First-principles data

According to r²SCAN, an O atom (neighbours Zn at 1.89 Å (which has 5 O), Zn at 1.95 Å (3 O), In at 2.05 Å (6 O); 2.84 Å from the defect) at an O vacancy holding two H (charge 0; as two H on metals; the missing O was bonded to 3 In and 1 Zn; nearest metals In at 2.1 Å, In at 2.3 Å, Zn at 2.3 Å, In at 2.4 Å and Zn at 2.9 Å) in amorphous InGaZnO₄ (remark: not checked against measurements; a learned potential made the glass; includes a lasting rearrangement of the glass; with the core hole its sign may differ) has an initial-state O 1s binding-energy shift (relative to its element's mean in the defect-free film) of -0.39 eV and an initial-state O 1s binding-energy shift (relative to the same atom without the defect) of -0.50 eV.